Calculations on Co₃O₄ (space group #227) (at 3 GPa) with optB88-vdW yield a magnetic moment of 0.00 μB/atom.

Calculations on YW₂VO₈ (space group #13) with DFT (r2SCAN) yield a magnetic moment of 0.33 μB/atom.

With PW91, we obtain for Li₂NiZrO₄ (space group #12) (-0.8% uniaxial strain along [010]) a magnetic moment of 0.25 μB/atom.

Calculations on MnCoAs (space group P4/nmm) with DFT-PBE yield a magnetic moment of 0.98 μB/atom.

Calculations on Ta2Cr3NbC6 (space group Pmmm) with DFT-PBEsol yield a magnetic moment of 0.52 μB/atom.

Calculations on KCrAs₂S₇ (space group #5) with mBJ yield a magnetic moment of 0.27 μB/atom.

With DFT-PBE, we obtain for ZnFe2Se4 (space group Fd-3m) (spins alternating (001) planes) a magnetic moment of 0.04 μB/atom.

With PBE+D2, we obtain for RuNi₂Cu (space group #160) a magnetic moment of 0.16 μB/atom.

Calculations on NaLaMn₂O₆ (space group #123) (spins ferromagnetic) with DFT-PBE yield a magnetic moment of 0.60 μB/atom.

With DFT-PBEsol, we obtain for Fe₃Co₇ (space group #38) a magnetic moment of 1.77 μB/atom.

Calculations on orthorhombic NdBO₃ (at 3 GPa) with HSEsol yield a magnetic moment of 0.60 μB/atom.

With DFT (LDA), we obtain for NiRh2O4 (space group Fd-3m) (remark: not the ground state) a magnetic moment of 0.00 μB/atom.

With DFT (LDA), we obtain for FeWS₃Se (space group #156) a magnetic moment of 0.27 μB/atom.

Calculations on La₂CoHfO₆ (space group #123) with SCAN (remark: doubtful) yield a magnetic moment of 0.10 μB/atom.

Calculations on Fe₄V₂O₉ (space group #14) with PBE+U yield a magnetic moment of 0.00 μB/atom.

Calculations on CdCo3O4 (space group P3m1) with DFT-PBE yield a magnetic moment of 1.12 μB/atom.